{"formula": "orthorhombic CClF3", "sg": "Cmc21, no. 36", "case": "at 8 GPa", "xc": "BLYP+D3(BJ)", "remark": "without LO-TO splitting", "highest-frequency Γ mode without LO–TO splitting [cm-1]": 1090}
{"formula": "orthorhombic Pt2PdSrO6", "sg": "Cmmm, no. 65", "case": "+4.5% biaxial strain in the (100) plane", "xc": "r²SCAN", "remark": "without LO-TO splitting", "highest-frequency Γ mode without LO–TO splitting [cm-1]": 665}
{"formula": "C2Cl4S2", "sg": "P21/c", "xc": "PET-OMat-S+D3(BJ) (machine-learned potential)", "remark": "without LO-TO splitting", "highest-frequency Γ mode without LO–TO splitting [cm-1]": 824}
{"formula": "orthorhombic Be2PN3", "sg": "Cmc21, no. 36", "xc": "PET-MAD-S 1.6+D3(BJ) (machine-learned potential)", "remark": "without LO-TO splitting", "highest-frequency Γ mode without LO–TO splitting [cm-1]": 1040}
{"formula": "W3MoS5Se3", "sg": "P3m1", "case": "+1.6% uniaxial strain along [11-20]", "xc": "GFN1-xTB (tight binding)", "remark": "doubtful: it relaxed to a cell whose proportions differ from the given one's by over 8%; without LO-TO splitting", "highest-frequency Γ mode without LO–TO splitting [cm-1]": 420}
{"formula": "SnCd3SSe3", "sg": "R3m", "case": "at 0.5 GPa", "xc": "r²SCAN", "remark": "without LO-TO splitting", "highest-frequency Γ mode without LO–TO splitting [cm-1]": 224}
{"formula": "tetragonal Cd4MgO5", "sg": "I4/m, no. 87", "case": "+2% biaxial strain in the (100) plane", "xc": "SevenNet-0 (machine-learned potential)", "remark": "without LO-TO splitting", "highest-frequency Γ mode without LO–TO splitting [cm-1]": 423}
{"formula": "Mg3CdSe2Te2", "sg": "R3m", "xc": "r²SCAN", "remark": "without LO-TO splitting", "highest-frequency Γ mode without LO–TO splitting [cm-1]": 320}
{"formula": "rhombohedral Sn3WHf2", "sg": "R-3m, no. 166", "xc": "PET-OMAD-S (machine-learned potential)", "remark": "without LO-TO splitting", "highest-frequency Γ mode without LO–TO splitting [cm-1]": 297}
{"formula": "monoclinic Ta2O5", "sg": "C2/m, no. 12", "xc": "GGA-PBEsol", "remark": "without LO-TO splitting", "highest-frequency Γ mode without LO–TO splitting [cm-1]": 989}
{"formula": "rhombohedral Hg3MgS2Te2", "sg": "R3m, no. 160", "xc": "GGA-PBEsol", "remark": "without LO-TO splitting", "highest-frequency Γ mode without LO–TO splitting [cm-1]": 275}
{"formula": "tetragonal PbSnIn2", "sg": "I-4m2, no. 119", "case": "+1% uniaxial strain along [010]", "xc": "GGA-PBEsol", "remark": "without LO-TO splitting", "highest-frequency Γ mode without LO–TO splitting [cm-1]": 104}
{"formula": "monoclinic As2Se3", "sg": "C2/m, no. 12", "case": "+3% uniaxial strain along [100]", "xc": "PET-OMat-S+D3(BJ) (machine-learned potential)", "remark": "without LO-TO splitting", "highest-frequency Γ mode without LO–TO splitting [cm-1]": 246}
{"formula": "orthorhombic Lu2LiO3H", "sg": "Immm, no. 71", "case": "on the lattice of LiLa2O3H", "xc": "MACE-MPA-0 (machine-learned potential)", "remark": "without LO-TO splitting", "highest-frequency Γ mode without LO–TO splitting [cm-1]": 1351}
{"formula": "trigonal ZnHg2Cd3S6", "sg": "P3m1, no. 156", "xc": "PET-OMAD-S (machine-learned potential)", "remark": "without LO-TO splitting", "highest-frequency Γ mode without LO–TO splitting [cm-1]": 317}
{"formula": "hexagonal MgBaOS", "sg": "P63mc, no. 186", "xc": "PBEsol+D3(BJ)", "remark": "without LO-TO splitting", "highest-frequency Γ mode without LO–TO splitting [cm-1]": 651}